## amorphous Si3N4 with 4.3 NH2 and 4.3 NH per nm², reaction N-[C6H12BO2]* + Ru(EtCp)2 → N-Ru(EtCp)* + [C6H12BO2]EtCp (Ru(EtCp)2 = bis(ethylcyclopentadienyl)ruthenium) at a full inhibitor layer of pinacolborane (bound by HBpin + H* → BC6H12O2* + H2; 1.7 per nm²), less one molecule per cell,, 1.16 nm² cell, gas at 10 Pa
transition-state theory on ωB97M-V//r2SCAN+rVV10 results
remark: not checked against measurements; from a constrained structure, not a true saddle; its edge-sharing tetrahedra may be unusually reactive; one patch of a glass that a learned potential made; the final products' energy is unknown; the slab has a lower form; with estimated vibrations
log10 of net reaction events per site per second at 150 °C, disregarding competing reactions: -64.2
log10 of net reaction events per site per second at 250 °C, disregarding competing reactions: -52.0
log10 of net reaction events per site per second at 350 °C, disregarding competing reactions: -43.9

## a-HfO2 with a surface OH coverage of 6.7 per nm², reaction O-H* + MoCl5 → O-MoCl4* + HCl at a full inhibitor layer of trimethoxy(propyl)silane (bound by Si(nPr)(OMe)3 + H* → SiC5H13O2* + CH4O; 2.5 per nm²), 1.19 nm² supercell
r2SCAN+rVV10 results
remark: not checked against measurements; from a constrained structure, not a true saddle; one patch of a glass that a learned potential made; the true top may be higher
transition-state energy relative to the separated reactants: 0.90 eV
activation barrier from the adsorbed state: 1.55 eV
inhibitor-induced shift in transition-state energy (inhibited minus uninhibited surface, each at its best site): 2.84 eV

## bare Cu(111) surface, H2 adsorbed on a full inhibitor layer of thiophene (bound by thiophene → C4H3S* + ½ H2; 4.7 per nm²), 1.48 nm² supercell
r2SCAN+rVV10 results
remark: this method missed its lab check on layers' densities and losses
molecular E_ads, negative for exothermic adsorption: -0.04 eV

## bare W(110) surface, reaction [C4H9S]* + TaCl5 → Cl* + [C4H9S]TaCl4 at a full inhibitor layer of butanethiol (bound by BuSH → C4H9S* + ½ H2; 6.1 per nm²), 1.48 nm² supercell
r2SCAN+rVV10 results
remark: not checked against measurements; from a constrained structure, not a true saddle
transition-state energy relative to the separated reactants: 2.74 eV
activation barrier from the adsorbed state: 3.43 eV

## a-Al2O3 with a surface OH coverage of 7.2 per nm², MoCl5 adsorbed on a full inhibitor layer of trimethoxy(phenyl)silane (bound by SiPh(OMe)3 + H* → SiC8H11O2* + CH4O; 1.8 per nm²), 1.11 nm² supercell
transition-state theory on r2SCAN+rVV10 results
remark: not checked against measurements; one patch of a glass that a learned potential made; the slab has a lower form; with estimated vibrations
kB T² d ln k_des/dT for molecular desorption at 400 °C: 1.01 eV
log10 of the attempt frequency for molecular desorption in s⁻¹ at 400 °C: 18.2
common logarithm of k_des in s⁻¹ for the molecularly adsorbed species leaving intact at 250 °C: 8.5
common logarithm of k_des in s⁻¹ for the molecularly adsorbed species leaving intact at 400 °C: 10.7
common logarithm of k_des in s⁻¹ for the molecularly adsorbed species leaving intact at 550 °C: 12.0

## bare Mo(110) surface, reaction MoF6 → MoF5* + F* at a full inhibitor layer of aniline (bound by aniline → C6H6N* + ½ H2; 2.6 per nm²), 1.54 nm² supercell, gas pressure 10 Pa
transition-state theory on optB88-vdW//r2SCAN+rVV10 results
remark: not checked against measurements; each molecule is taken to wait as the bound ion; the adsorbed precursor is ionized, so this holds only at about one per cell; the inhibitors move aside, over an unknown barrier; with estimated vibrations
log10 of the surface reaction rate constant relative to the adsorbed state, k in s⁻¹, T = 400 °C: 1.5

## amorphous Si2N2O with 1.7 NH2, 3.4 OH and 3.4 NH per nm², reaction O-[C3H9Si]* + Hf(NMe2)4 → O-Hf(NMe2)3* + [C3H9Si]NMe2 (Hf(NMe2)4 = tetrakis(dimethylamido)hafnium) at a full inhibitor layer of (dimethylamino)trimethylsilane (bound by SiMe3(NMe2) + H* → SiC3H9* + C2H7N; 2.5 per nm²), 1.18 nm² cell, gas at 10 Pa
transition-state theory on optB88-vdW//r2SCAN+rVV10 results
remark: not checked against measurements; an unconfirmed saddle; its edge-sharing tetrahedra may be unusually reactive; one patch of a glass that a learned potential made; the slab has a lower form; with estimated vibrations
log10 of the surface reaction rate constant relative to the adsorbed state, k in s⁻¹, T = 250 °C: -20.1

## pristine tetragonal W2N(001) adopting the β-Mo2N structure, bis(ethylcyclopentadienyl)ruthenium adsorbed on a full inhibitor layer of (dimethylamino)trimethylsilane (bound by SiMe3(NMe2) → SiC5H14N* + ½ H2; 2.0 per nm²), 1.46 nm² supercell, gas pressure 10 Pa
transition-state theory on r2SCAN+rVV10 results
remark: not checked against measurements; its electronic state is in doubt; the slab has a lower form; with estimated vibrations
lg θeq for molecular adsorption at 250 °C, with no reactions considered: -5.0

## bare Ru(0001) surface, reaction Hf(NMe2)4 → Hf(NMe2)3* + NMe2* (Hf(NMe2)4 = tetrakis(dimethylamido)hafnium) at a full inhibitor layer of CF3C2H4SH (bound by CF3C2H4SH → C3H4SF3* + ½ H2; 5.7 per nm²), 1.57 nm² supercell, gas pressure 10 Pa
transition-state theory on rev-vdW-DF2//r2SCAN+rVV10 results
remark: not checked against measurements; a surface atom is drawn up, over an unknown barrier; from a constrained structure, not a true saddle; the inhibitors move aside, over an unknown barrier; with estimated vibrations
log10 of the surface reaction rate constant relative to the adsorbed state, k in s⁻¹, T = 250 °C: -63.0

## a-SiO2 with a surface OH coverage of 4.1 per nm², reaction O-H* + LaCp3 → O-La(C5H5)2* + CpH (LaCp3 = tris(cyclopentadienyl)lanthanum) at a full inhibitor layer of (dimethylamino)trimethylsilane (bound by SiMe3(NMe2) + H* → SiC3H9* + C2H7N; 2.8 per nm²), 1.45 nm² supercell, gas pressure 10 Pa
transition-state theory on r2SCAN+rVV10 results
remark: not checked against measurements; a spectator ligand has slipped on or left its metal; one patch of a glass that a learned potential made; the slab has a lower form; with estimated vibrations
log10 of the prefactor of the reaction from the adsorbed state in s⁻¹ at 250 °C: 12.1
log10 of the surface reaction rate constant relative to the adsorbed state, k in s⁻¹, T = 250 °C: -15.5

## pristine (100) surface of TiN, reaction MoCl5 → MoCl4* + Cl* at a full inhibitor layer of CF3C2H4SH (bound by CF3C2H4SH → C3H4SF3* + ½ H2; 5.6 per nm²), less one molecule per cell,, 1.78 nm² supercell, gas pressure 10 Pa
transition-state theory on rev-vdW-DF2//r2SCAN+rVV10 results
remark: not checked against measurements; its electronic state is in doubt; with estimated vibrations
activation energy of the reaction from the adsorbed state, from the local Arrhenius slope at 400 °C: 1.58 eV
log10 of the surface reaction rate constant relative to the adsorbed state, k in s⁻¹, T = 400 °C: -1.0
log₁₀ of the forward reaction rate per surface site (s⁻¹) at 400 °C, back reaction ignored: -11.8

## bare Pt(111), HfCl4 adsorbed on a full inhibitor layer of pyridine (bound by pyridine → C5H4N* + ½ H2; 4.2 per nm²), 1.67 nm² cell, gas at 10 Pa
transition-state theory on r2SCAN+rVV10 results
remark: not checked against measurements; with estimated vibrations
lg θeq for molecular adsorption at 250 °C, with no reactions considered: -7.9

## wurtzite CoO(0001) with 5.7 bridging OH per nm² (a model of cobalt's native oxide), reaction O-H* + MoO2Cl2 → O-MoO2Cl* + HCl at a full inhibitor layer of butylphosphonic acid (bound by BuPO3H2 → PC4H10O3* + H*; 2.8 per nm²), less one molecule per cell,, 1.40 nm² cell, gas at 10 Pa
transition-state theory on optB88-vdW//r2SCAN+rVV10 results
remark: not checked against measurements; this method nearly closes the oxide's gap; with estimated vibrations
log10 of net reaction events per site per second at 250 °C, disregarding competing reactions: 4.2
log10 of net reaction events per site per second at 400 °C, disregarding competing reactions: 4.2
log10 of net reaction events per site per second at 550 °C, disregarding competing reactions: 4.1

## bare Rh(111), MoO2Cl2 adsorbed on a full inhibitor layer of (dimethylamino)trimethylsilane (bound by SiMe3(NMe2) → SiC5H14N* + ½ H2; 2.0 per nm²), less one molecule per cell,, 0.99 nm² cell, gas at 10 Pa
transition-state theory on optB88-vdW//r2SCAN+rVV10 results
remark: not checked against measurements; its electronic state is in doubt; r2SCAN+rVV10's magnetism here may be an artefact; with estimated vibrations
lg θeq for molecular adsorption at 400 °C, with no reactions considered: 0.0

## bare CoSi2(111) with the surface stacking sequence Si/Co/Si, MoO2Cl2 adsorbed on a full inhibitor layer of (dimethylamino)trimethylsilane (bound by SiMe3(NMe2) → SiC5H14N* + H*; 2.7 per nm²), less one molecule per cell,, 1.10 nm² supercell
optB88-vdW//r2SCAN+rVV10 results
remark: not checked against measurements
molecular E_ads, negative for exothermic adsorption: -2.37 eV